Relaxed structures from a DFT study of Mn substituting for Si at the (211) twin boundary in C11b MoSi2

They can include metastable forms and reference structures, such as a clean host or a free molecule. Learned potentials proposed many of the starting structures, and made any amorphous part.

A periodic cell (MnMo54Si107, net moment 4.5 μB), relaxed in r2SCAN with the first 27 atoms held:
162
Lattice="9.3072 3.9741 0 -2.8638 7.9482 0 0 0 25.7905" pbc="T T T"
Si 2.416 1.408 0
Mo 4.375 2.888 0
Si -0.39 4.099 0
Si 6.769 4.099 0
Si 4.564 5.382 0
Mo -0.637 6.862 0
Mo 6.523 6.862 0
Si 1.757 8.073 0
Si 6.712 9.357 0
Si 1.405 5.664 1.226
Si 8.564 5.664 1.226
Si 3.553 9.638 1.226
Mo 1.447 3.079 1.564
Mo 3.594 7.053 1.564
Mo 5.742 11.027 1.564
Si 3.587 4.451 1.991
Si -1.425 8.425 1.991
Si 5.735 8.425 1.991
Si 3.587 4.451 23.8
Si -1.425 8.425 23.8
Si 5.735 8.425 23.8
Mo 1.447 3.079 24.226
Mo 3.594 7.053 24.226
Mo 5.742 11.027 24.226
Si 1.405 5.664 24.564
Si 8.564 5.664 24.564
Si 3.553 9.638 24.564
Si 3.615 1.919 2.445
Si -1.396 5.893 2.445
Si 5.763 5.893 2.446
Mo 5.72 3.321 2.94
Mo 0.709 7.295 2.94
Mo 7.869 7.295 2.939
Si 0.695 4.714 3.424
Si 7.853 4.714 3.423
Si 2.842 8.687 3.425
Si 0.726 2.184 3.846
Si 2.874 6.158 3.847
Si 5.021 10.132 3.847
Mo 2.867 3.579 4.326
Mo -2.144 7.553 4.325
Mo 5.015 7.552 4.326
Si 5.008 4.99 4.829
Si -0.003 8.964 4.829
Si 7.157 8.964 4.828
Si 5.022 2.449 5.253
Si 0.011 6.423 5.252
Si 7.17 6.423 5.251
Mo 0.004 3.844 5.744
Mo 7.163 3.842 5.742
Mo 2.154 7.816 5.747
Si 0.001 1.266 6.211
Si 2.15 5.239 6.216
Si 4.297 9.212 6.216
Si 2.152 2.708 6.685
Si 4.299 6.678 6.685
Si 6.448 10.653 6.678
Mo 4.298 4.099 7.138
Mo -0.713 8.075 7.138
Mo 6.443 8.074 7.135
Si -0.715 5.496 7.644
Si 6.439 5.495 7.638
Si 1.43 9.467 7.641
Si -0.707 2.958 8.068
Si 6.452 2.951 8.067
Si 1.442 6.923 8.076
Mo 8.588 4.362 8.538
Mo 1.439 4.365 8.553
Mo 3.582 8.336 8.564
Si 1.423 1.793 9.036
Si 5.728 9.737 9.043
Si 3.572 5.754 9.058
Si 3.607 3.221 9.478
Si -1.405 7.206 9.47
Si 5.758 7.205 9.471
Mo -1.422 4.626 9.938
Mo 5.741 4.62 9.938
Mo 0.728 8.587 9.944
Si 7.842 6.029 10.434
Si 0.679 6.036 10.507
Si 2.836 9.996 10.46
Si 0.717 3.486 10.899
Si 7.875 3.493 10.891
Si 2.884 7.464 10.922
Mo 0.64 0.919 11.285
Mo 2.867 4.84 11.338
Mo 5.032 8.842 11.326
Si 2.88 2.236 11.673
Si 5.064 6.245 11.665
Si -2.08 6.289 11.662
Si -0.263 2.559 12.896
Si 4.695 3.792 12.893
Mo -0.065 5.008 12.895
Mo 7.079 5.056 12.895
Si 1.868 6.534 12.895
Mn -0.294 7.842 12.895
Si 6.87 7.833 12.892
Mo 2.171 9.055 12.895
Si 4.077 10.515 12.895
Si 2.88 2.235 14.117
Si 5.064 6.244 14.125
Si -2.08 6.287 14.128
Mo 0.64 0.918 14.506
Mo 2.868 4.839 14.452
Mo 5.033 8.841 14.464
Si 0.717 3.485 14.892
Si 7.875 3.493 14.899
Si 2.884 7.463 14.868
Si 0.679 6.035 15.283
Si 2.836 9.995 15.33
Si 7.842 6.029 15.357
Mo 0.729 8.587 15.846
Mo -1.421 4.626 15.854
Mo 5.742 4.62 15.852
Si 3.607 3.221 16.312
Si -1.405 7.206 16.32
Si 5.758 7.205 16.319
Si 3.572 5.754 16.732
Si 5.728 9.737 16.747
Si 1.423 1.792 16.755
Mo 1.44 4.365 17.237
Mo 3.583 8.335 17.225
Mo 8.588 4.361 17.252
Si -0.707 2.958 17.723
Si 6.453 2.95 17.723
Si 1.443 6.922 17.714
Si -0.715 5.496 18.146
Si 1.43 9.467 18.149
Si 6.439 5.495 18.152
Mo 4.299 4.098 18.652
Mo -0.713 8.075 18.653
Mo 6.443 8.074 18.655
Si 2.152 2.707 19.105
Si 4.299 6.678 19.105
Si 6.448 10.652 19.112
Si 0.001 1.265 19.579
Si 2.15 5.239 19.575
Si 4.297 9.211 19.575
Mo 0.005 3.844 20.047
Mo 7.163 3.842 20.048
Mo 2.154 7.816 20.043
Si 5.022 2.449 20.537
Si 0.012 6.423 20.538
Si 7.17 6.423 20.539
Si 5.008 4.989 20.961
Si -0.002 8.964 20.961
Si 7.157 8.964 20.963
Mo 2.868 3.579 21.465
Mo -2.144 7.553 21.465
Mo 5.015 7.552 21.465
Si 0.726 2.184 21.944
Si 2.874 6.158 21.943
Si 5.021 10.131 21.944
Si 0.695 4.714 22.366
Si 7.853 4.713 22.367
Si 2.842 8.687 22.365
Mo 0.71 7.295 22.85
Mo 5.72 3.321 22.85
Mo 7.869 7.295 22.851
Si 3.616 1.919 23.345
Si -1.396 5.893 23.345
Si 5.763 5.893 23.345

A periodic cell (MnMo54Si107, net moment 2.4 μB), relaxed in r2SCAN with the first 27 atoms held:
162
Lattice="9.3072 3.9741 0 -2.8638 7.9482 0 0 0 25.7905" pbc="T T T"
Si 2.416 1.408 0
Mo 4.375 2.888 0
Si -0.39 4.099 0
Si 6.769 4.099 0
Si 4.564 5.382 0
Mo -0.637 6.862 0
Mo 6.523 6.862 0
Si 1.757 8.073 0
Si 6.712 9.357 0
Si 1.405 5.664 1.226
Si 8.564 5.664 1.226
Si 3.553 9.638 1.226
Mo 1.447 3.079 1.564
Mo 3.594 7.053 1.564
Mo 5.742 11.027 1.564
Si 3.587 4.451 1.991
Si -1.425 8.425 1.991
Si 5.735 8.425 1.991
Si 3.587 4.451 23.8
Si -1.425 8.425 23.8
Si 5.735 8.425 23.8
Mo 1.447 3.079 24.226
Mo 3.594 7.053 24.226
Mo 5.742 11.027 24.226
Si 1.405 5.664 24.564
Si 8.564 5.664 24.564
Si 3.553 9.638 24.564
Si 3.615 1.919 2.447
Si -1.396 5.893 2.446
Si 5.763 5.893 2.446
Mo 5.721 3.321 2.941
Mo 0.709 7.296 2.941
Mo 7.869 7.296 2.94
Si 0.695 4.714 3.425
Si 7.854 4.713 3.424
Si 2.841 8.687 3.426
Si 0.726 2.184 3.848
Si 2.873 6.158 3.849
Si 5.022 10.131 3.847
Mo 2.867 3.579 4.328
Mo -2.145 7.552 4.326
Mo 5.015 7.551 4.326
Si 5.008 4.99 4.831
Si -0.003 8.965 4.833
Si 7.157 8.964 4.83
Si 5.021 2.449 5.255
Si 0.011 6.423 5.256
Si 7.17 6.422 5.252
Mo 0.004 3.843 5.746
Mo 7.165 3.841 5.745
Mo 2.153 7.818 5.748
Si 0.003 1.265 6.215
Si 2.15 5.239 6.22
Si 4.298 9.21 6.211
Si 2.15 2.708 6.692
Si 4.297 6.677 6.688
Si 6.45 10.651 6.683
Mo 4.299 4.1 7.141
Mo -0.717 8.074 7.137
Mo 6.445 8.071 7.136
Si -0.718 5.495 7.648
Si 6.448 5.493 7.64
Si 1.425 9.474 7.644
Si 6.456 2.946 8.068
Si -0.705 2.955 8.07
Si 1.428 6.919 8.078
Mo 1.431 4.364 8.555
Mo 8.598 4.357 8.553
Mo 3.582 8.332 8.561
Si 5.729 9.724 9.048
Si 1.414 1.795 9.053
Si 3.581 5.753 9.059
Si 3.603 3.247 9.496
Si -1.387 7.197 9.477
Si 5.754 7.199 9.474
Mo -1.42 4.617 9.936
Mo 5.764 4.61 9.93
Mo 0.714 8.611 9.931
Si 7.884 6.02 10.449
Si 2.827 9.997 10.459
Si 0.678 6.032 10.573
Si 2.726 7.449 10.815
Si 0.74 3.521 10.928
Si 7.902 3.472 10.897
Mo 0.715 0.879 11.326
Mo 2.863 4.871 11.348
Mo 5.005 8.81 11.347
Si 2.878 2.297 11.661
Si 5.216 6.202 11.692
Si -2.106 6.252 11.659
Si -0.225 2.569 12.895
Si 4.732 3.815 12.895
Mo 7.166 5.022 12.895
Mo -0.119 5.066 12.895
Mn 3.464 6.954 12.895
Si -0.249 7.762 12.895
Si 6.919 7.832 12.895
Mo 2.035 9.121 12.895
Si 4.046 10.505 12.895
Si 2.879 2.297 14.13
Si 5.216 6.202 14.098
Si -2.106 6.251 14.132
Mo 2.864 4.871 14.442
Mo 5.005 8.81 14.444
Mo 0.715 0.879 14.464
Si 0.74 3.521 14.863
Si 7.902 3.472 14.893
Si 2.726 7.449 14.976
Si 0.678 6.032 15.218
Si 7.884 6.02 15.341
Si 2.827 9.997 15.331
Mo -1.42 4.617 15.855
Mo 5.763 4.61 15.86
Mo 0.713 8.61 15.86
Si 3.603 3.247 16.294
Si -1.387 7.197 16.313
Si 5.754 7.199 16.317
Si 1.414 1.794 16.738
Si 3.581 5.753 16.732
Si 5.729 9.724 16.742
Mo 1.431 4.364 17.235
Mo 8.598 4.357 17.237
Mo 3.582 8.332 17.23
Si 6.456 2.946 17.723
Si -0.705 2.955 17.72
Si 1.428 6.919 17.712
Si -0.718 5.495 18.143
Si 1.425 9.474 18.146
Si 6.448 5.493 18.151
Mo 4.3 4.1 18.649
Mo -0.717 8.074 18.654
Mo 6.445 8.071 18.655
Si 2.15 2.708 19.098
Si 4.297 6.677 19.103
Si 6.45 10.651 19.107
Si 0.003 1.264 19.575
Si 2.15 5.239 19.57
Si 4.298 9.21 19.579
Mo 0.004 3.843 20.044
Mo 7.164 3.841 20.045
Mo 2.153 7.817 20.043
Si 5.021 2.449 20.535
Si 0.011 6.423 20.534
Si 7.17 6.422 20.538
Si 5.008 4.99 20.959
Si -0.003 8.965 20.958
Si 7.157 8.964 20.961
Mo 2.867 3.579 21.462
Mo -2.145 7.552 21.465
Mo 5.015 7.551 21.465
Si 0.726 2.184 21.942
Si 2.873 6.158 21.941
Si 5.022 10.131 21.943
Si 0.695 4.714 22.365
Si 7.854 4.713 22.366
Si 2.841 8.687 22.364
Mo 5.721 3.321 22.849
Mo 0.709 7.295 22.849
Mo 7.869 7.296 22.85
Si 3.615 1.919 23.343
Si -1.396 5.893 23.344
Si 5.763 5.893 23.344

A periodic cell (MnMo54Si107, net moment 4.3 μB), relaxed in r2SCAN with the first 27 atoms held:
162
Lattice="9.3072 3.9741 0 -2.8638 7.9482 0 0 0 25.7905" pbc="T T T"
Si 2.416 1.408 0
Mo 4.375 2.888 0
Si -0.39 4.099 0
Si 6.769 4.099 0
Si 4.564 5.382 0
Mo -0.637 6.862 0
Mo 6.523 6.862 0
Si 1.757 8.073 0
Si 6.712 9.357 0
Si 1.405 5.664 1.226
Si 8.564 5.664 1.226
Si 3.553 9.638 1.226
Mo 1.447 3.079 1.564
Mo 3.594 7.053 1.564
Mo 5.742 11.027 1.564
Si 3.587 4.451 1.991
Si -1.425 8.425 1.991
Si 5.735 8.425 1.991
Si 3.587 4.451 23.8
Si -1.425 8.425 23.8
Si 5.735 8.425 23.8
Mo 1.447 3.079 24.226
Mo 3.594 7.053 24.226
Mo 5.742 11.027 24.226
Si 1.405 5.664 24.564
Si 8.564 5.664 24.564
Si 3.553 9.638 24.564
Si 3.619 1.92 2.446
Si -1.392 5.893 2.445
Si 5.767 5.893 2.445
Mo 5.726 3.322 2.938
Mo 0.715 7.296 2.938
Mo 7.874 7.296 2.938
Si 0.701 4.715 3.425
Si 7.86 4.715 3.424
Si 2.849 8.688 3.426
Si 0.734 2.184 3.848
Si 2.881 6.158 3.849
Si 5.03 10.133 3.846
Mo 2.877 3.579 4.325
Mo -2.135 7.552 4.324
Mo 5.025 7.553 4.322
Si 5.02 4.99 4.828
Si 0.009 8.964 4.828
Si 7.167 8.964 4.829
Si 5.034 2.451 5.253
Si 0.024 6.424 5.254
Si 7.182 6.424 5.254
Mo 0.018 3.843 5.742
Mo 7.18 3.846 5.741
Mo 2.165 7.817 5.743
Si 0.017 1.265 6.216
Si 2.161 5.242 6.222
Si 4.316 9.216 6.208
Si 2.167 2.705 6.68
Si 4.318 6.676 6.679
Si 6.466 10.654 6.681
Mo 4.313 4.103 7.138
Mo -0.698 8.073 7.133
Mo 6.466 8.072 7.138
Si -0.695 5.498 7.64
Si 6.456 5.495 7.648
Si 1.447 9.474 7.632
Si -0.689 2.955 8.066
Si 6.473 2.95 8.066
Si 1.479 6.934 8.1
Mo 3.626 8.358 8.508
Mo 1.447 4.357 8.553
Mo 8.617 4.368 8.559
Si 1.447 1.791 9.046
Si 5.75 9.74 9.044
Si 3.597 5.746 9.068
Si 3.634 3.219 9.479
Si -1.382 7.202 9.466
Si 5.758 7.21 9.486
Mo -1.386 4.627 9.942
Mo 5.778 4.598 9.945
Mo 0.708 8.615 9.923
Si 7.859 6.023 10.446
Si 0.738 6.021 10.456
Si 2.855 9.942 10.465
Si 0.731 3.49 10.908
Si 7.897 3.488 10.907
Mn 2.901 7.431 10.871
Mo 0.725 0.886 11.333
Mo 2.88 4.803 11.37
Mo 5.086 8.862 11.356
Si 5.051 6.247 11.644
Si 2.92 2.269 11.664
Si -2.074 6.259 11.66
Si 1.868 6.566 12.84
Si -0.269 2.556 12.879
Mo -0.084 5.045 12.923
Mo 7.068 5.059 12.906
Si -0.328 7.818 12.925
Si 6.846 7.804 12.948
Si 4.016 10.507 12.873
Si 4.69 3.83 12.963
Mo 2.025 9.072 12.971
Si 2.874 2.284 14.141
Si -2.144 6.249 14.123
Si 5.006 6.252 14.122
Mo 0.682 0.887 14.463
Mo 2.816 4.871 14.47
Mo 4.976 8.84 14.467
Si 0.688 3.491 14.889
Si 7.844 3.491 14.883
Si 2.823 7.469 14.883
Si 0.663 6.026 15.343
Si 7.82 6.022 15.341
Si 2.804 10.001 15.341
Mo -1.448 4.619 15.843
Mo 5.714 4.625 15.846
Mo 0.697 8.596 15.863
Si 3.579 3.234 16.329
Si -1.429 7.202 16.324
Si 5.727 7.203 16.322
Si 1.402 1.784 16.746
Si 3.55 5.761 16.746
Si 5.697 9.732 16.743
Mo 1.408 4.363 17.237
Mo 8.57 4.363 17.231
Mo 3.558 8.337 17.235
Si -0.729 2.954 17.725
Si 6.43 2.954 17.724
Si 1.418 6.928 17.727
Si -0.741 5.494 18.153
Si 6.42 5.495 18.152
Si 1.407 9.469 18.155
Mo 4.278 4.101 18.654
Mo -0.736 8.073 18.656
Mo 6.426 8.074 18.652
Si 2.134 2.705 19.113
Si 4.282 6.679 19.111
Si 6.429 10.653 19.111
Si -0.016 1.264 19.578
Si 2.133 5.238 19.579
Si 4.28 9.212 19.578
Mo -0.011 3.842 20.045
Mo 7.149 3.843 20.044
Mo 2.138 7.817 20.046
Si 5.009 2.449 20.54
Si -0.003 6.423 20.54
Si 7.157 6.423 20.54
Si 4.997 4.99 20.964
Si -0.015 8.963 20.965
Si 7.144 8.963 20.964
Mo 2.857 3.579 21.464
Mo -2.155 7.552 21.464
Mo 5.005 7.553 21.464
Si 0.717 2.184 21.946
Si 2.865 6.158 21.946
Si 5.013 10.132 21.946
Si 0.687 4.713 22.368
Si 7.846 4.713 22.368
Si 2.835 8.687 22.368
Mo 5.715 3.32 22.848
Mo 0.703 7.294 22.849
Mo 7.862 7.294 22.848
Si 3.611 1.919 23.346
Si -1.401 5.893 23.346
Si 5.759 5.893 23.346

A periodic cell (MnMo54Si107, net moment 4.4 μB), relaxed in r2SCAN with the first 27 atoms held:
162
Lattice="9.3072 3.9741 0 -2.8638 7.9482 0 0 0 25.7905" pbc="T T T"
Si 2.416 1.408 0
Mo 4.375 2.888 0
Si -0.39 4.099 0
Si 6.769 4.099 0
Si 4.564 5.382 0
Mo -0.637 6.862 0
Mo 6.523 6.862 0
Si 1.757 8.073 0
Si 6.712 9.357 0
Si 1.405 5.664 1.226
Si 8.564 5.664 1.226
Si 3.553 9.638 1.226
Mo 1.447 3.079 1.564
Mo 3.594 7.053 1.564
Mo 5.742 11.027 1.564
Si 3.587 4.451 1.991
Si -1.425 8.425 1.991
Si 5.735 8.425 1.991
Si 3.587 4.451 23.8
Si -1.425 8.425 23.8
Si 5.735 8.425 23.8
Mo 1.447 3.079 24.226
Mo 3.594 7.053 24.226
Mo 5.742 11.027 24.226
Si 1.405 5.664 24.564
Si 8.564 5.664 24.564
Si 3.553 9.638 24.564
Si 3.611 1.92 2.447
Si -1.4 5.894 2.446
Si 5.758 5.894 2.448
Mo 5.716 3.322 2.939
Mo 0.704 7.296 2.939
Mo 7.863 7.296 2.938
Si 0.689 4.716 3.423
Si 7.847 4.715 3.423
Si 2.836 8.69 3.424
Si 0.719 2.185 3.846
Si 2.867 6.16 3.846
Si 5.014 10.133 3.846
Mo 2.859 3.581 4.326
Mo -2.153 7.554 4.324
Mo 5.007 7.555 4.326
Si 4.997 4.991 4.832
Si -0.013 8.967 4.829
Si 7.147 8.966 4.826
Si 5.01 2.451 5.253
Si 0 6.427 5.253
Si 7.159 6.425 5.25
Mo -0.009 3.845 5.739
Mo 7.15 3.845 5.741
Mo 2.14 7.821 5.742
Si -0.012 1.268 6.212
Si 2.134 5.245 6.213
Si 4.283 9.219 6.214
Si 2.136 2.707 6.686
Si 4.283 6.685 6.682
Si 6.433 10.655 6.677
Mo 4.279 4.103 7.143
Mo -0.734 8.078 7.132
Mo 6.431 8.077 7.134
Si -0.735 5.497 7.635
Si 6.424 5.496 7.636
Si 1.411 9.479 7.644
Si -0.716 2.954 8.065
Si 6.428 2.956 8.075
Si 1.419 6.945 8.083
Mo 1.41 4.372 8.54
Mo 8.57 4.364 8.542
Mo 3.569 8.349 8.548
Si 3.558 5.772 9.032
Si 5.705 9.736 9.04
Si 1.419 1.787 9.075
Si 3.551 3.232 9.511
Si -1.43 7.204 9.459
Si 5.736 7.209 9.461
Mo -1.436 4.616 9.945
Mo 5.719 4.627 9.948
Mo 0.707 8.572 9.925
Si 0.667 6.036 10.44
Si 7.828 6.028 10.433
Si 2.768 9.998 10.481
Si 0.739 3.494 10.892
Si 7.846 3.49 10.887
Si 2.848 7.478 10.904
Mo 0.625 0.853 11.313
Mo 2.836 4.948 11.303
Mo 4.986 8.844 11.317
Si -2.134 6.255 11.651
Si 5.032 6.273 11.651
Mn 2.854 2.341 11.831
Si 4.697 3.831 12.845
Si 6.842 7.819 12.843
Si -0.294 7.875 12.777
Si -0.255 2.566 12.883
Mo -0.089 5.064 12.901
Mo 7.065 5.057 12.895
Si 1.871 6.544 12.913
Mo 2.14 9.003 12.948
Si 4.053 10.509 12.896
Si 5.055 6.235 14.118
Si -2.073 6.259 14.118
Si 2.952 2.237 14.184
Mo 0.735 0.886 14.443
Mo 2.864 4.841 14.454
Mo 5.034 8.83 14.453
Si 0.724 3.485 14.88
Si 7.9 3.489 14.88
Si 2.89 7.451 14.887
Si 0.711 6.011 15.347
Si 7.862 6.016 15.326
Si 2.853 9.987 15.333
Mo -1.398 4.618 15.849
Mo 5.758 4.612 15.846
Mo 0.755 8.58 15.882
Si 3.627 3.223 16.332
Si -1.381 7.2 16.313
Si 5.776 7.197 16.311
Si 1.448 1.778 16.744
Si 3.592 5.747 16.738
Si 5.743 9.726 16.735
Mo 1.452 4.354 17.234
Mo 8.612 4.359 17.221
Mo 3.604 8.328 17.228
Si -0.692 2.948 17.719
Si 6.47 2.946 17.722
Si 1.461 6.915 17.733
Si -0.707 5.489 18.147
Si 6.454 5.488 18.145
Si 1.447 9.462 18.157
Mo 6.458 8.067 18.649
Mo 4.312 4.094 18.655
Mo -0.704 8.066 18.655
Si 2.164 2.698 19.112
Si 4.313 6.673 19.108
Si 6.46 10.648 19.106
Si 0.013 1.259 19.575
Si 2.161 5.231 19.579
Si 4.31 9.206 19.576
Mo 0.015 3.838 20.042
Mo 7.176 3.839 20.04
Mo 2.165 7.812 20.045
Si 5.032 2.446 20.54
Si 0.019 6.419 20.538
Si 7.179 6.42 20.536
Si 5.018 4.986 20.963
Si 0.005 8.959 20.964
Si 7.164 8.96 20.961
Mo 2.874 3.575 21.465
Mo -2.138 7.549 21.464
Mo 5.022 7.55 21.463
Si 0.731 2.181 21.944
Si 2.88 6.155 21.945
Si 5.027 10.13 21.944
Si 0.699 4.711 22.366
Si 7.859 4.711 22.366
Si 2.847 8.685 22.367
Mo 5.725 3.32 22.848
Mo 0.713 7.293 22.848
Mo 7.872 7.293 22.847
Si 3.619 1.918 23.348
Si -1.393 5.892 23.347
Si 5.767 5.892 23.347

A periodic cell (MnMo54Si107, net moment 4.5 μB), relaxed in r2SCAN with the first 27 atoms held:
162
Lattice="9.3072 3.9741 0 -2.8638 7.9482 0 0 0 25.7905" pbc="T T T"
Si 2.416 1.408 0
Mo 4.375 2.888 0
Si -0.39 4.099 0
Si 6.769 4.099 0
Si 4.564 5.382 0
Mo -0.637 6.862 0
Mo 6.523 6.862 0
Si 1.757 8.073 0
Si 6.712 9.357 0
Si 1.405 5.664 1.226
Si 8.564 5.664 1.226
Si 3.553 9.638 1.226
Mo 1.447 3.079 1.564
Mo 3.594 7.053 1.564
Mo 5.742 11.027 1.564
Si 3.587 4.451 1.991
Si -1.425 8.425 1.991
Si 5.735 8.425 1.991
Si 3.587 4.451 23.8
Si -1.425 8.425 23.8
Si 5.735 8.425 23.8
Mo 1.447 3.079 24.226
Mo 3.594 7.053 24.226
Mo 5.742 11.027 24.226
Si 1.405 5.664 24.564
Si 8.564 5.664 24.564
Si 3.553 9.638 24.564
Si 3.618 1.92 2.446
Si -1.394 5.893 2.446
Si 5.765 5.893 2.446
Mo 5.724 3.323 2.937
Mo 0.712 7.297 2.937
Mo 7.871 7.297 2.936
Si 0.697 4.716 3.426
Si 7.857 4.715 3.424
Si 2.844 8.688 3.429
Si 0.729 2.185 3.848
Si 2.876 6.158 3.847
Si 5.025 10.132 3.847
Mo 2.871 3.581 4.321
Mo -2.141 7.552 4.319
Mo 5.019 7.553 4.323
Si 5.013 4.993 4.827
Si 0.002 8.966 4.824
Si 7.162 8.964 4.828
Si 5.026 2.452 5.251
Si 0.015 6.423 5.257
Si 7.175 6.424 5.252
Mo 0.005 3.842 5.738
Mo 7.172 3.844 5.742
Mo 2.157 7.818 5.745
Si 0.008 1.266 6.212
Si 2.154 5.246 6.218
Si 4.304 9.212 6.211
Si 2.156 2.709 6.685
Si 4.302 6.679 6.685
Si 6.458 10.649 6.679
Mo 4.311 4.106 7.128
Mo -0.713 8.077 7.119
Mo 6.451 8.073 7.13
Si 6.447 5.495 7.638
Si 1.439 9.478 7.619
Si -0.696 5.49 7.663
Si -0.7 2.951 8.068
Si 6.46 2.956 8.063
Si 1.423 6.921 8.129
Mo 1.453 4.335 8.521
Mo 8.608 4.357 8.561
Mo 3.596 8.345 8.551
Si 5.726 9.734 9.047
Si 1.433 1.8 9.05
Si 3.554 5.755 9.057
Si -1.373 7.21 9.439
Si 3.62 3.235 9.464
Si 5.753 7.197 9.463
Mo -1.47 4.575 9.942
Mo 5.754 4.621 9.943
Mo 0.747 8.664 9.907
Si 7.851 6.015 10.443
Si 2.846 10.005 10.441
Mn 0.631 6.095 10.582
Si 0.716 3.542 10.894
Si 7.894 3.486 10.904
Si 2.839 7.467 10.876
Mo 0.721 0.893 11.337
Mo 4.995 8.831 11.331
Mo 2.91 4.838 11.363
Si 2.912 2.287 11.66
Si -2.045 6.251 11.65
Si 5.053 6.251 11.655
Si -0.262 2.552 12.888
Si 4.701 3.828 12.9
Mo 7.088 5.043 12.907
Si 1.87 6.519 12.872
Si -0.314 7.812 12.949
Si 6.839 7.805 12.872
Mo 2.073 9.025 12.921
Si 4.035 10.502 12.883
Mo -0.098 5.023 12.983
Si 2.896 2.28 14.126
Si -2.129 6.233 14.127
Si 5.043 6.241 14.12
Mo 0.702 0.88 14.47
Mo 2.847 4.857 14.475
Mo 4.997 8.827 14.46
Si 0.705 3.478 14.9
Si 7.867 3.483 14.885
Si 2.851 7.456 14.878
Si 7.839 6.017 15.343
Si 2.828 9.989 15.337
Si 0.682 6.015 15.351
Mo 5.734 4.614 15.846
Mo 0.722 8.59 15.849
Mo -1.428 4.616 15.865
Si 3.601 3.223 16.325
Si -1.412 7.194 16.325
Si 5.748 7.197 16.319
Si 1.423 1.777 16.747
Si 3.569 5.753 16.745
Si 5.718 9.725 16.744
Mo 1.429 4.356 17.239
Mo 8.587 4.357 17.233
Mo 3.577 8.332 17.231
Si -0.712 2.946 17.728
Si 6.447 2.948 17.724
Si 1.436 6.923 17.726
Si -0.725 5.489 18.156
Si 6.434 5.489 18.151
Si 1.423 9.462 18.152
Mo 4.293 4.094 18.653
Mo -0.719 8.068 18.655
Mo 6.438 8.067 18.656
Si 2.148 2.699 19.113
Si 4.295 6.674 19.111
Si 6.443 10.647 19.112
Si -0.003 1.259 19.579
Si 2.145 5.233 19.58
Si 4.293 9.207 19.577
Mo 0.001 3.838 20.046
Mo 7.161 3.838 20.044
Mo 2.149 7.813 20.044
Si 5.019 2.446 20.54
Si 0.007 6.42 20.541
Si 7.166 6.419 20.54
Si 5.005 4.986 20.964
Si -0.006 8.96 20.965
Si 7.153 8.96 20.965
Mo 2.865 3.576 21.464
Mo -2.147 7.549 21.465
Mo 5.012 7.55 21.465
Si 0.723 2.181 21.946
Si 2.871 6.156 21.946
Si 5.019 10.129 21.945
Si 0.692 4.711 22.368
Si 7.852 4.711 22.367
Si 2.84 8.685 22.368
Mo 5.719 3.319 22.848
Mo 0.708 7.293 22.849
Mo 7.867 7.293 22.848
Si 3.615 1.918 23.348
Si -1.397 5.892 23.348
Si 5.763 5.892 23.348
